Computed values

crystal  space group  case  functional  surface energy σ [J m⁻²]
intermetallic HfVPd6(3 3 1) slab  Fm-3m  -  r²SCAN  1.97
Ba2Fe3O6(O2)  C2  (2 0 -1) facet  r2SCAN+U  0.76
Si2B11P(0 1 0) slab  Cm  -  r²SCAN  2.93
barium strontium iodide (Ba6SrI14)  R-3  (0001) facet  r²SCAN  0.14